Cl5FeNi [C2/c]; r²SCAN+U+rVV10; field gradient Vzz (Ni): -5.41 ×10²¹ V/m²; field gradient's asymmetry (Ni): 0.35; quadrupole coupling size (Ni): 21.2 MHz; highest NQR line (Ni): 10.8 MHz; field gradient Vzz (Fe): 2.26 ×10²¹ V/m²; field gradient's asymmetry (Fe): 0.11